Q: What does r²SCAN give for Sc₅Rh₄Si₁₀ (space group P4/mbm)?
A: The atomic volume is 16.2 Å^3/atom.

Task: estimate the r²SCAN+rVV10 result for Fr₂LiLaBr₆ (space group Fm3̄m).
Answer: atomic volume 35.5 Å^3/atom

Task: estimate the r²SCAN result for ZrFeIrIn (space group F4̄3m).
Answer: atomic volume 16.9 Å^3/atom

Task: estimate the r²SCAN result for Sr2GaSi3 (space group Pmm2).
Answer: atomic volume 23.3 Å^3/atom

Q: What does r²SCAN give for KLi₂CrH₆ (space group Pnnm)?
A: The atomic volume is 10.6 Å^3/atom.

Q: What does r²SCAN give for CaCu₂S₂ (space group Pnma)?
A: The atomic volume is 17.0 Å^3/atom.

Q: What does r²SCAN give for LiSr₂TaN₃F (space group Pbca)?
A: The atomic volume is 15.0 Å^3/atom.

Task: estimate the r²SCAN result for Ca₃Pt₂P₃ (space group Cmcm).
Answer: atomic volume 20.3 Å^3/atom

Task: estimate the r²SCAN+rVV10 result for TaTe₅ (space group Cmcm).
Answer: atomic volume 31.5 Å^3/atom

Task: estimate the r²SCAN result for Cs₂NaBrF₆ (space group I4/mmm).
Answer: atomic volume 19.3 Å^3/atom

Task: estimate the r²SCAN result for Cr₂C (space group P3̄1m).
Answer: atomic volume 10.4 Å^3/atom

Q: What does r²SCAN give for NaYb(SO₄)F (space group C2/c)?
A: The atomic volume is 14.5 Å^3/atom.

Task: estimate the r²SCAN+U result for NbVO₄ (space group C2).
Answer: atomic volume 12.2 Å^3/atom

Q: What does r²SCAN give for Fe₃GaGe₂ (space group P6/mmm)?
A: The atomic volume is 14.5 Å^3/atom.

Q: What does r²SCAN+U give for RbCuAl(PO₄)₂ (space group P2₁/c)?
A: The atomic volume is 12.7 Å^3/atom.

Q: What does r²SCAN give for Sr₄Ir₂Ga₃ (space group C2/m)?
A: The atomic volume is 26.7 Å^3/atom.